First-principles data

According to harmonic transition-state theory on optB88-vdW//rev-vdW-DF2, the reaction Mo(cyclo[CCHCHCHCH])(Cp)* → Mo(Cp)* + cyclo[CCHCHCHCH]* on Mo(321) (remark: the same calculation in rev-vdW-DF2 missed its lab check on barriers; an adsorbate's ring lies on the surface, and has nearly left its metal) has a log10 of the forward rate constant in s⁻¹ (200 °C) of 9.2, a log10 of the forward rate constant in s⁻¹ (300 °C) of 9.9 and a log10 of the forward rate constant in s⁻¹ (400 °C) of 10.3.

According to harmonic transition-state theory on RPBE//rev-vdW-DF2, the reaction Rh(acac)(cod)* + O* → Rh(acac)* + cyclo[CH(O)CH2CH2CHCHCH2CH2CH]* on Rh(211) (acac: acetylacetonate, cod: 1,5-cyclooctadiene) (remark: the barrier may be far too high, as the path may not begin at the reactant's lowest pose; only an estimate, as no saddle converged) has a log10 of the forward rate constant in s⁻¹ (200 °C, per site at unit coverages) of -8.8, a log10 of the forward rate constant in s⁻¹ (300 °C, per site at unit coverages) of -4.9, a log10 of the forward rate constant in s⁻¹ (400 °C, per site at unit coverages) of -2.2 and a log10 of the backward rate constant in s⁻¹ (300 °C, per site at unit coverages) of -4.5.

According to harmonic transition-state theory on rev-vdW-DF2, CH₃OH* dissociation into CH₃O* + H* on the Ru(10-15) surface at an acac coverage of 1.8 nm⁻² (1.69 nm² cell, acac: acetylacetonate) (remark: this method missed its lab check on clean surfaces' barriers; the barrier may be too high, as the path starts above the reactants' lowest state) has a log10 of the forward rate constant in s⁻¹ (200 °C) of 2.1, a log10 of the forward rate constant in s⁻¹ (300 °C) of 4.1, a log10 of the forward rate constant in s⁻¹ (400 °C) of 5.5 and a log10 of the backward rate constant in s⁻¹ (300 °C, per site at unit coverages) of -2.3.

According to harmonic transition-state theory on optB88-vdW//rev-vdW-DF2, the reaction chd* → cyclo[CH2CHCHCHCHCH]* + H* on Ir(111) precovered with 3.1 acac per nm² (1.61 nm² cell, acac: acetylacetonate, chd: 1,3-cyclohexadiene) (remark: the same calculation in rev-vdW-DF2 missed its lab check on clean surfaces' barriers; the layer has a lower arrangement that the search missed; the layer rearranges into a higher form than its reference, and a lower one may exist; the search may have missed a lower arrangement of the layer; may be too fast, as any rise to the separated fragments isn't counted) has a log10 of the forward rate constant in s⁻¹ (200 °C) of -2.8, a log10 of the forward rate constant in s⁻¹ (300 °C) of -0.7, a log10 of the forward rate constant in s⁻¹ (400 °C) of 0.9 and a log10 of the reaction probability per collision from the gas (300 °C, if the layer doesn't block it) of -12.1.

At the harmonic transition-state theory on RPBE//rev-vdW-DF2 level, the reaction Ni(dmap)2* → Ni(CH3N(CH3)CHCH(CH3)O)(dmap)* + H* on Ni/Si-terminated NiSi(111) (dmap: 1-dimethylamino-2-propoxide) (remark: the barrier may be far too high, as the path may not begin at the reactant's lowest pose) shows a log10 of the forward rate constant in s⁻¹ (200 °C) of -13.4, a log10 of the forward rate constant in s⁻¹ (300 °C) of -8.9, a log10 of the forward rate constant in s⁻¹ (400 °C) of -5.7, a log10 of the backward rate constant in s⁻¹ (300 °C, per site at unit coverages) of -4.5 and a log10 of the reaction probability per collision from the gas (300 °C) of -2.9.